According to PBEsol on HSE06 geometries, the model's 2 Si atoms bonded to two O, one N and one Si in the Si in a stack of Si4O5N2 on Si(001) (remark: atoms' shifts narrowly missed their lab check; one small model of the interface; the frozen core made Si's shifts 12% too large in test molecules) has a mean initial-state Si 2p BE shift vs. the mean line inside the Si of 0.77 eV, a lowest initial-state Si 2p BE shift with respect to the average line position in the Si interior of 0.56 eV and a maximum initial-state Si 2p core-level shift relative to the mean line inside the Si of 0.98 eV. According to transition-state theory on ωB97M-V//PBE0-D3(BJ) with Lindemann falloff, the gas-phase reaction Al(CH3)ClF → AlCl + CH3F (remark: this method missed its lab check on main-group rates; the program warned about an electronic state) has a log10 of the first-order rate constant in s⁻¹ at 300 °C under 100 Pa of N₂ of -26.2. According to HSE06 (partly with r2SCAN force constants) + T-matrix and Boltzmann transport, Ti on In's site in ZnInGaO4 in R3m (ordered model, charge +1, no free-carrier scattering, 1e20 defects/cm³) (remark: the same calculation in r2SCAN missed its lab check on dopants that give free carriers; the defect's scattering is probably a little low; the change in the bonds probably reaches beyond the atoms calculated; the real, disordered material conducts heat much less well) has a mean phonon scattering rate at 0.5 THz due solely to defect-induced IFC changes of 0.0051 ns⁻¹, a mean phonon scattering rate at 1 THz due solely to defect-induced IFC changes of 0.077 ns⁻¹, a mean phonon scattering rate at 1.5 THz due solely to defect-induced IFC changes of 0.52 ns⁻¹, a mean phonon scattering rate at 2 THz due solely to defect-induced IFC changes of 4.6 ns⁻¹, a mean phonon scattering rate at 3 THz due solely to defect-induced IFC changes of 56 ns⁻¹ and a mean phonon scattering rate at 4 THz due solely to defect-induced IFC changes of 53 ns⁻¹. According to r2SCAN + Landauer transport, Cu at the Σ5 (210)[001] symmetric tilt boundary in body-centred cubic Mo (substitutional solute on the Mo site, 1.13 atoms nm⁻²) (remark: this method missed its lab check on pure metals' clean boundaries; may not be converged) has an added area-specific resistance vs. the undoped boundary of -0.028 fΩ m², an areal resistance of 0.918 fΩ m², a 1 − T̄ (T̄ = mean electron transmission probability) of 52.7 % and an area-normalised Landauer conductance, G/A of 0.5736 ×10¹⁵ S/m². According to PBEsol on r2SCAN geometries, interstitial Cu at the I2 stacking fault on (0001) in ZnO in P63mc (charge +1) (remark: not checked against measurements) has a minimum segregation energy over sites in the planar fault, for the side of the polar fault on which the defect has the lower energy, negative if bound to the fault of -0.157 eV. According to ωB97M-V//r2SCAN+rVV10 with a CCSD(T) cluster correction, the reaction O-SiMe2(NMe2)* + NH2 → O-SiMe2(NMeCH2)* + NH3 (hydrogen abstraction by a radical; following O-H* + SiMe2(NMe2)2 → O-SiMe2(NMe2)* + HNMe2; the grafted Si is bonded to one O of the surface) on α-cristobalite SiO₂(101) terminated by 4.9 non-geminal single silanol groups per nm² (in-plane supercell area 1.63 nm²) (remark: not checked against measurements) has a reactant adsorption energy (negative if bound) of -0.06 eV, an energy of reaction between isolated reactants and isolated products of -0.56 eV, an E_rxn with the gaseous product still adsorbed, relative to the separated reactants of -0.71 eV and an energy cost of desorbing the gaseous product from the surface of 0.15 eV. According to DFT-PBEsol, YMg4Cu in Cmmm (r2SCAN structure, axes c < a < b) has an a-axis ρ₀λ figure of merit in the constant-mean-free-path approximation of 25.3 ×10⁻¹⁶ Ω m², a b-axis ρ₀λ figure of merit in the constant-mean-free-path approximation of 28.3 ×10⁻¹⁶ Ω m², a (ρ₀λ)_c, constant mean free path of 13.2 ×10⁻¹⁶ Ω m² and a ρλ (constant λ, from direction-averaged σ) of 19.9 ×10⁻¹⁶ Ω m². At the RPBE on r2SCAN geometries level, the (111) generalized stacking fault at the midpoint of the 1/6[112̄] shear in an fcc Au₀.₇₅Pd₀.₂₅ random solid solution (solute atoms not allowed to segregate) (remark: not checked against measurements) shows a generalized stacking fault energy of 108 mJ/m². According to rev-vdW-DF2//r2SCAN+rVV10, the reaction Zr(HCOO)3* + F* → Zr vacancy + ZrF(HCOO)3(g) at a top Zr atom (originally bonded to already come out onto the surface, 6.4 Å from its site, and has 6 F) on fluorinated (1̄11)-oriented slab of monoclinic ZrO₂ with 18.0 × 10¹⁴ fluorine atoms per cm² (1.33 nm² cell of a rebuilt version of the surface) (remark: not checked against measurements; includes a rearrangement of the surface; the surface has many rebuilt forms, and lower ones may exist; the surface is metastable, as it has a lower form) has an energy required for desorption of the etch product of 2.96 eV. According to a collision-limit estimate on r2SCAN-D4//PBE0-D3(BJ), the gas-phase reaction Se(vinyl)Cl → SeCl + vinyl (remark: not checked against measurements) has a log10(k∞,max/s⁻¹) at 200 °C of -13.1, a log10(k∞,max/s⁻¹) at 300 °C of -7.6 and a log10(k∞,max/s⁻¹) at 400 °C of -3.8. According to BEEF-vdW on rescaled rev-vdW-DF2 geometries, an adatom of carbon on the (110)-oriented tungsten surface (carbon coverage of 1.8 nm⁻², most stable position) (remark: the same calculation in rev-vdW-DF2 missed its lab check on pure metals) has a ΔE_ads(C) vs. CH₄(g) − 2 H₂(g) (< 0 exothermic) of 0.89 eV. At the rev-vdW-DF2//PBE0-D3(BJ) level, the gas-phase reaction WOBr3 → WBr3 + O (remark: not checked against measurements) shows a ΔH_298K of reaction of 741.3 kJ/mol. According to RPBE-D3//r2SCAN+rVV10, F₂ on fluorinated β-phase Ga₂O₃(010) with terminal and bridging F densities of 2.9 and 8.7 nm⁻² (coverage 0.73 per nm², reacted: split into F (on O) and F (on Ga), 1 F-F bond opened) (remark: not checked against measurements; the surface is metastable, as it has a lower form; other products may be lower) has a reactive adsorption energy from the gas (negative if exothermic) of -0.92 eV. According to r2SCAN-D4//ωB97X-D3(BJ), gaseous Rh(CO)(PF3)⁺ (singlet, cation of: carbonyl(trifluorophosphine)rhodium) has a S–T gap E_triplet − E_singlet (without ZPVE) of 0.51 eV. At the DFT-PBEsol level, rock-salt MgO with 2 Ca for Mg in 16 formula units (one quasi-random cell, stress-free, space group Fmmm) (remark: not checked against measurements) shows a lowest optical phonon frequency at q = 0 (32-atom cell, no non-analytic correction) of 219 1/cm and a frequency of the highest zone-center optical mode (32 atoms per cell, no LO/TO splitting) of 606 1/cm. According to HSE06-D3(BJ)//r2SCAN+rVV10, the reaction Al(CH3)* + 2 F* → Al vacancy + AlF2(CH3)(g) at a top Al atom (originally bonded to 5 F) on α-AlF3(11-20) (1.39 nm² cell) (remark: not checked against measurements) has an energy required for desorption of the etch product of 3.82 eV. At the ωB97M-V/C-PCM//B3LYP-D4 level, the Ge–Si oxidation reaction between HO₂⁻ and the Ge(SiH₃)₃–SiH₃ molecular cluster model of SiGe in aqueous solution (with 3 extra water molecules treated explicitly, 1 mol L⁻¹ etchant, oxidation via a multistep mechanism) (remark: this method missed its lab check; no saddle was found, so a constrained structure stands in for it) shows a free energy of the second transition state (Ge–Si bond breaking) relative to the isolated reactants at 25 °C of -9.1 kJ/mol. At the ωB97M-V//r2SCAN+rVV10 with a CCSD(T) cluster correction level, the etch step (*Si)SiF3 + HF(g) → *SiH + SiF4(g) (HF breaking the last Si-Si back bond; once the site has reacted with 2 F2; Ge in place of one of the site's Si neighbours) on Si(100)-(2×1) surface with every surface dimer terminated by one F per atom (1.18 nm² slab cell) (remark: not checked against measurements) shows a reactant adsorption energy before reaction (negative means binding) of -0.30 eV, an E_rxn, isolated reactants to isolated products of -1.44 eV, an energy change from the separated reactants to the products as adsorbed, desorption not included of -1.83 eV and a desorption energy of the gaseous reaction product of 0.39 eV. According to DFT-HSE06, an oxygen divacancy in sinoite (disilicon dinitride oxide) (charge -1, spin 1/2, about Cs symmetry, nucleus: Si with 3 N at 1.76 to 1.80 Å and 1 Si at 2.44 Å, 2.85 Å from the atom with the most spin, mean of 2 alike) has a spin density integrated over the atom's Voronoi cell of 0.152 electrons, a l = 0 projected spin population in the atom's PAW sphere of 0.002 electrons, a Np↑ − Np↓ in the atom's PAW sphere of 0.019 electrons and a Nd↑ − Nd↓ in the atom's PAW sphere of 0.018 electrons. According to r2SCAN-D4/SMD//B3LYP-D4, Si–O bond cleavage in the aluminum silicate cluster model Si(OH)₃–OAl(OH)₂(H₂O) by F⁻ in aqueous solution (microsolvated by 3 extra waters, 1 mol/L etchant, associative route) (remark: this method missed its lab check; the change with temperature is unreliable; the metal has fewer neighbors than in many solids, so may react far more easily than its film; the metal may hold too few waters; forms with a further bridge, which can be much lower, were left out) has a common logarithm of the transition-state theory (TST) rate per bond per second in 1 molar etchant at 80 °C of 2.7. According to transition-state theory on r2SCAN+rVV10 (no better than guessing on published processes), the initial uptake of (cyclopentadienyl)indium with no inhibitor on bare Mo(110) surface relative to amorphous Al₂O₃ with 7.2 OH nm⁻² (precursor pressure of 10 Pa) (remark: this method missed its lab check on sticking probabilities; first steps on ideal surfaces, not a film's selectivity; one patch of a glass that a learned potential made; the slab has a lower form; this approach missed its lab check on selectivity; uptake on Mo(110) may be too high) has a log10 of the uptake selectivity for Mo(110) over Al₂O₃ (ratio of rates) at 150 °C of 1.6, a log10 of the uptake selectivity for Mo(110) over Al₂O₃ (ratio of rates) at 250 °C of 2.0 and a log10 of the uptake selectivity for Mo(110) over Al₂O₃ (ratio of rates) at 350 °C of 2.3. According to B2GP-PLYP-D3(BJ)//ωB97X-D3(BJ), the gas-phase dissociative electron attachment e⁻ + ScCl2(OiPr) → ScCl2⁻ + OiPr (remark: not checked against measurements) has a thermodynamic threshold energy at 0 K of 3.79 eV. According to rev-vdW-DF2, the reaction NH* + O* → OH* + N* on Mo/N-terminated β-Mo2N(001) (remark: the barrier may be too low, as DFT didn't follow the whole path; a much lower path may exist) has a N–H distance in the transition state, breaking bond of 1.28 Å, a length of the forming H-O bond in the transition state of 1.17 Å, an absolute value of the transition-state imaginary frequency, frozen slab of 815 1/cm, a Bader charge on the adsorbate in the transition state (net) of -1.63 e and a ZPE correction to the forward barrier of -0.10 eV. At the RPBE//rev-vdW-DF2 level, the reaction Ru(PhEt)* + O* → Ru(cyclo[C(CHCH3)CHCHCHCHCH])* + OH* on Ru(0001) (PhEt: ethylbenzene) (remark: this method puts whole depositions too far uphill) shows an energy of reaction with all species adsorbed separately of 1.12 eV. At the LAK with a full core hole on r2SCAN geometries level, an O atom (neighbours Zn at 1.98 Å (which has 4 O), In at 2.10 Å (6 O), In at 2.15 Å (6 O), In at 2.28 Å (6 O)) in amorphous indium gallium zinc oxide with an atomic ratio of In:Ga:Zn = 5:1:6 (pristine, quenched model 3, 1 eV broadening, energies calibrated against the measured ZnO peak) (remark: such values missed their lab check; a learned potential made the glass) shows an O K-edge onset energy (σ = 0.25 Mb) of 531.52 eV, an intensity-weighted mean energy of the O K-edge absorption (528–548 eV) of 538.40 eV, an O K-edge XAS peak position (1st of 4 peaks) of 534.4 eV, an O K-edge XAS peak position (peak 2 of 4) of 537.1 eV, an energy of the 3rd of 4 peaks in the O K-edge XAS spectrum of 540.4 eV and an energy position of peak 4 of 4 in the O K-edge X-ray absorption near-edge structure of 544.7 eV. According to DFT-r2SCAN, an O atom (bonded to 2 In and 2 Zn; 3.98 Å from the defect) at interstitial H (charge +1; as a hydroxyl; nearest metals In at 2.6 Å, In at 2.7 Å, In at 2.9 Å, In at 3.0 Å and In at 3.2 Å) in amorphous In-Zn oxide (In:Zn = 5:1) (remark: not checked against measurements; a learned potential made the glass; without the cell's charged background, about 0.2 eV higher per unit of positive charge; with the core hole its sign may differ) has an initial-state O 1s binding energy relative to the average for oxygen in the defect-free film of -0.04 eV and an initial-state O 1s core-level binding energy shift relative to the same atom in the defect-free structure of 0.24 eV. At the harmonic transition-state theory on RPBE//rev-vdW-DF2 level, the reaction Ir(EtCp)(chd)* → Ir(cyclo[C(CHCH3)CHCHCHCH])(chd)* + H* on Ir(111) (chd: 1,3-cyclohexadiene) (remark: the reactant is unbound in this method, so this means little) shows a decadic logarithm of the forward rate coefficient in s⁻¹ at 200 °C of 6.4, a decadic logarithm of the forward rate coefficient in s⁻¹ at 300 °C of 7.7 and a decadic logarithm of the forward rate coefficient in s⁻¹ at 400 °C of 8.7. According to DFT-r2SCAN, cobalt substituted on the Al sublattice at the symmetric (101)[010] tilt grain boundary in θ-CuAl₂ (solute concentration per unit boundary area: 1.08 nm⁻²) (remark: not checked against measurements; a lower structure of the clean boundary exists) has a segregation energy at the most favourable site relative to the corresponding bulk CuAl₂ site, negative if bound of -0.75 eV. At the B3LYP-D4/C-PCM with no outer waters level, [Hg(C₂H₈N₂)(H₂O)₃]²⁺(aq) (distorted square pyramidal, singlet, ligand bound by 2 amine N; ligand, in any protonation state: ethylenediamine) shows a length of the O–H bond to the most positive H atom of 0.973 Å, a zero-point energy (ZPE) of 487.8 kJ/mol and a number of atoms directly bonded to the mercury atom of 5. According to HSE06 on r2SCAN geometries, a Zn atom (bonded to 5 O at 1.91 to 2.45 Å) in amorphous indium gallium zinc oxide with an atomic ratio of In:Ga:Zn = 2:1:3 (pristine, quenched model 2) (remark: such values missed their lab check; a learned potential made the glass) has a C_Q (e²qQ/h) of ⁶⁷Zn of -23.1 MHz. At the DFT-PBEsol level, Al3Sc in Pm-3m (L12 structure, in tension along [111], other stresses relaxed) shows a true tensile stress σ at ε = 30% of 16.1 GPa, a true tensile stress σ at ε = 32.5% of 15.9 GPa and a true tensile stress σ at ε = 35% of 15.7 GPa. According to HSE06 (partly with r2SCAN force constants) + T-matrix and Boltzmann transport, a Zn interstitial defect in aluminium arsenide (defect charge +2, concentration 1e20 cm⁻³, carrier-phonon scattering not included) (remark: the same calculation in r2SCAN missed its lab check on dopants that give free carriers; the defect's scattering is probably a little low) has an average phonon-defect scattering rate at 0.5 THz of 0.015 ns⁻¹, an average phonon-defect scattering rate at 1 THz of 0.34 ns⁻¹, an average phonon-defect scattering rate at 1.5 THz of 3.1 ns⁻¹, an average phonon-defect scattering rate at 2 THz of 31 ns⁻¹, an average phonon-defect scattering rate at 3 THz of 80 ns⁻¹ and an average phonon-defect scattering rate at 4 THz of 79 ns⁻¹.